{"formula": "C2Na2Pd", "sg": "P-3m1, #164", "xc": "DD-r2SCANH with spin-orbit coupling", "DD-r²SCANH Eg(min. direct) − Eg(fundamental) [eV]": 0.12}
{"formula": "Li5Te2Br", "sg": "P3m1", "xc": "DD-r2SCANH with spin-orbit coupling", "DD-r²SCANH Eg(min. direct) − Eg(fundamental) [eV]": 0.32}
{"formula": "tetragonal BaCu2S2", "xc": "DD-r2SCANH with spin-orbit coupling", "DD-r²SCANH Eg(min. direct) − Eg(fundamental) [eV]": 0.00}
{"formula": "defect pyrochlore potassium metatantalate", "xc": "DD-r2SCANH with spin-orbit coupling", "DD-r²SCANH Eg(min. direct) − Eg(fundamental) [eV]": 0.20}
{"formula": "BeO (beryllium monoxide)", "sg": "F-43m, #216", "xc": "DD-r2SCANH", "DD-r²SCANH Eg(min. direct) − Eg(fundamental) [eV]": 0.87}
{"formula": "delafossite LaCuO2", "sg": "R-3m", "xc": "DD-r2SCANH with spin-orbit coupling", "DD-r²SCANH Eg(min. direct) − Eg(fundamental) [eV]": 0.03}
{"formula": "CsCdBr3 (cesium cadmium tribromide)", "sg": "Imma, #74", "xc": "DD-r2SCANH with spin-orbit coupling", "DD-r²SCANH Eg(min. direct) − Eg(fundamental) [eV]": 0.00}
{"formula": "AlPO4 (aluminium orthophosphate)", "sg": "P21, #4", "xc": "DD-r2SCANH", "DD-r²SCANH Eg(min. direct) − Eg(fundamental) [eV]": 0.01}